formula	space group	system	functional	remark	formation energy [eV]
Ni2AuGa	P4/mmm	neutral Au vacancy, 32-atom cell, from the pure elements	optB88-vdW	doubtful: it includes the strain energy of another functional's geometry	1.07
HfPTe	C2/m	neutral P self-interstitial, 30-atom cell, from the pure elements	r²SCAN+SOC	doubtful: it includes the strain energy of another functional's geometry	3.14
YWN3	Pmc21	neutral N vacancy (site 1 of 3), 30-atom cell, from the pure elements	PBEsol	-	2.41
PdIn2	I4/mcm	neutral In-on-Pd antisite, 24-atom cell, Pd-rich	PET-OMat-S (machine-learned potential)	-	2.13